Na$_{4}$InBr$_{5}$ [I4/m]
functional: DFT-PBEsol
heat of formation: -1.46 eV/atom

Sc5Ge3 [P63/mcm]
functional: optB88-vdW
average DOS within approximately ±0.4 eV of the Fermi level: 0.682 states/eV per atom

(11$\bar{2}$0)-oriented InGaNAs surface [P3m1], 7.5 Å thick film
functional: WC
remark: doubtful: it includes the strain energy of another functional's geometry
surface formation energy: 0.61 J m-2

Ti5Mn4Fe [P4/mmm]
functional: PET-OMat-S (machine-learned potential)
c$_{44}$: 44.85 GPa
isotropic Poisson ratio (VRH): 0.333
aggregate compressional wave velocity V$_{P}$: 6.078 km s⁻¹
isotropic aggregate V$_{S}$: 3.044 km s⁻¹
θ$_{D}$ from elastic constants: 429.6 K